Calculated properties

PBEsol+D3(BJ) run on Sb2SeTe2, nanosheet, two layers, parallel, Te over Te finished: theoretical band gap Eg = 0.38 eV